Computed values

When rhombohedral BaCu4Sb2 (No. 166) is calculated with r2SCAN, the mean Bader charge on barium atoms is 1.21 e, the mean Bader charge on copper atoms is 0.02 e and the mean Bader charge on antimony atoms is -0.63 e. We ran r2SCAN+U on monoclinic Sr5Cr3O12F (No. 4) and found that its mean Bader charge on strontium atoms is 1.67 e, its mean Bader charge on chromium atoms is 2.07 e, its mean Bader charge on oxygen atoms is -1.14 e and its mean Bader charge on fluorine atoms is -0.87 e. When Zr6CoAu2 (P-62m) is calculated with r2SCAN, the mean Bader charge on zirconium atoms is 1.04 e, the mean Bader charge on cobalt atoms is -2.08 e and the mean Bader charge on gold atoms is -2.07 e. When hexagonal SrRh6B4 (No. 191) is calculated with r2SCAN, the mean Bader charge on strontium atoms is 1.42 e, the mean Bader charge on rhodium atoms is -0.23 e and the mean Bader charge on boron atoms is -0.01 e. We ran r2SCAN+rVV10 on tetragonal SrLa2InO (No. 123) and found that its mean Bader charge on strontium atoms is 1.22 e, its mean Bader charge on lanthanum atoms is 1.16 e, its mean Bader charge on indium atoms is -2.04 e and its mean Bader charge on oxygen atoms is -1.49 e. When triclinic BaGa2GeSe6 (BGGSe) (No. 1) is calculated with r2SCAN+rVV10, the mean Bader charge on barium atoms is 1.55 e, the mean Bader charge on gallium atoms is 1.06 e, the mean Bader charge on germanium atoms is 1.01 e and the mean Bader charge on selenium atoms is -0.78 e. When C16H15N3O5 (P-1) is calculated with r2SCAN+rVV10, the mean Bader charge on carbon atoms is 0.31 e, the mean Bader charge on hydrogen atoms is 0.13 e, the mean Bader charge on oxygen atoms is -0.91 e and the mean Bader charge on nitrogen atoms is -0.78 e. When triclinic PbIrF7 (No. 2) is calculated with r2SCAN+rVV10, the mean Bader charge on lead atoms is 1.67 e, the mean Bader charge on iridium atoms is 2.52 e and the mean Bader charge on fluorine atoms is -0.60 e. When tetragonal Zr5AlSb2 (No. 140) is calculated with r2SCAN, the mean Bader charge on zirconium atoms is 0.95 e, the mean Bader charge on aluminum atoms is -1.30 e and the mean Bader charge on antimony atoms is -1.72 e. We ran r2SCAN on orthorhombic Hf2AuB2 (No. 65) and found that its mean Bader charge on hafnium atoms is 1.71 e, its mean Bader charge on gold atoms is -1.29 e and its mean Bader charge on boron atoms is -1.07 e. When monoclinic Cu3GeSeS3 (No. 8) is calculated with r2SCAN, the mean Bader charge on copper atoms is 0.56 e, the mean Bader charge on germanium atoms is 1.23 e, the mean Bader charge on selenium atoms is -0.57 e and the mean Bader charge on sulfur atoms is -0.78 e. When Y2Si3 (Cmcm) is calculated with r2SCAN, the mean Bader charge on yttrium atoms is 1.55 e and the mean Bader charge on silicon atoms is -1.03 e. We ran r2SCAN on monoclinic Lu5Ir2 (No. 15) and found that its mean Bader charge on lutetium atoms is 1.22 e and its mean Bader charge on iridium atoms is -3.05 e. We ran r2SCAN on Ca2Pd4InAs3 (P-4m2) and found that its mean Bader charge on calcium atoms is 1.45 e, its mean Bader charge on palladium atoms is -0.52 e, its mean Bader charge on indium atoms is 0.54 e and its mean Bader charge on arsenic atoms is -0.45 e. When Sr5In2Al3Sn (P-6m2) is calculated with r2SCAN, the mean Bader charge on strontium atoms is 1.27 e, the mean Bader charge on indium atoms is -1.58 e, the mean Bader charge on aluminum atoms is -0.27 e and the mean Bader charge on tin atoms is -2.34 e. When CrTeI (Pmmn) is calculated with r2SCAN+rVV10, the mean Bader charge on chromium atoms is 1.08 e, the mean Bader charge on tellurium atoms is -0.60 e and the mean Bader charge on iodine atoms is -0.47 e. We ran r2SCAN+rVV10 on orthorhombic Ca2SnSe4 (No. 62) and found that its mean Bader charge on calcium atoms is 1.52 e, its mean Bader charge on tin atoms is 1.31 e and its mean Bader charge on selenium atoms is -1.09 e. When Zr2TiPtN (P4/mmm) is calculated with r2SCAN, the mean Bader charge on zirconium atoms is 1.66 e, the mean Bader charge on titanium atoms is 1.33 e, the mean Bader charge on platinum atoms is -2.63 e and the mean Bader charge on nitrogen atoms is -2.04 e. We ran r2SCAN on orthorhombic LuBiO3 (No. 62) and found that its mean Bader charge on lutetium atoms is 2.21 e, its mean Bader charge on bismuth atoms is 1.86 e and its mean Bader charge on oxygen atoms is -1.35 e. We ran r2SCAN+rVV10 on monoclinic RbCl4F (No. 15) and found that its mean Bader charge on rubidium atoms is 0.89 e, its mean Bader charge on chlorine atoms is -0.07 e and its mean Bader charge on fluorine atoms is -0.63 e. When Na2PdIn2O6 (C2/m) is calculated with r2SCAN, the mean Bader charge on sodium atoms is 0.88 e, the mean Bader charge on palladium atoms is 1.44 e, the mean Bader charge on indium atoms is 1.89 e and the mean Bader charge on oxygen atoms is -1.16 e. When orthorhombic EuAuSn (No. 44) is calculated with r2SCAN, the mean Bader charge on europium atoms is 1.35 e, the mean Bader charge on gold atoms is -1.12 e and the mean Bader charge on tin atoms is -0.23 e. We ran r2SCAN+rVV10 on orthorhombic Ba2AlSbTe5 (No. 36) and found that its mean Bader charge on barium atoms is 1.41 e, its mean Bader charge on aluminum atoms is 1.93 e, its mean Bader charge on antimony atoms is 0.70 e and its mean Bader charge on tellurium atoms is -1.09 e. We ran r2SCAN on tetragonal MgPt5Te (No. 123) and found that its mean Bader charge on magnesium atoms is 1.67 e, its mean Bader charge on platinum atoms is -0.46 e and its mean Bader charge on tellurium atoms is 0.62 e. When LaRh2Zn2 (I4/mmm) is calculated with r2SCAN, the mean Bader charge on lanthanum atoms is 1.60 e, the mean Bader charge on rhodium atoms is -0.82 e and the mean Bader charge on zinc atoms is 0.02 e. When hexagonal UTeF (No. 187) is calculated with r2SCAN, the mean Bader charge on uranium atoms is 1.97 e, the mean Bader charge on tellurium atoms is -1.13 e and the mean Bader charge on fluorine atoms is -0.84 e. When rhombohedral Li2ZnCoF6 (No. 146) is calculated with r2SCAN+U, the mean Bader charge on lithium atoms is 0.92 e, the mean Bader charge on zinc atoms is 1.51 e, the mean Bader charge on cobalt atoms is 1.54 e and the mean Bader charge on fluorine atoms is -0.82 e. We ran r2SCAN on CoNi3 (P63/mmc) and found that its mean Bader charge on cobalt atoms is 0.23 e and its mean Bader charge on nickel atoms is -0.08 e. We ran r2SCAN on NbCrPd6 (P4/mmm) and found that its mean Bader charge on niobium atoms is 1.55 e, its mean Bader charge on chromium atoms is 0.94 e and its mean Bader charge on palladium atoms is -0.42 e. We ran r2SCAN+U on rhombohedral MnIn3O6 (No. 148) and found that its mean Bader charge on manganese atoms is 1.78 e, its mean Bader charge on indium atoms is 1.96 e and its mean Bader charge on oxygen atoms is -1.28 e. When Y6GaTe5 (C2/m) is calculated with r2SCAN+rVV10, the mean Bader charge on yttrium atoms is 1.65 e, the mean Bader charge on gallium atoms is -2.35 e and the mean Bader charge on tellurium atoms is -1.51 e. We ran r2SCAN+rVV10 on monoclinic KTcBrCl6 (No. 5) and found that its mean Bader charge on potassium atoms is 0.89 e, its mean Bader charge on technetium atoms is 1.70 e, its mean Bader charge on bromine atoms is 0.20 e and its mean Bader charge on chlorine atoms is -0.46 e.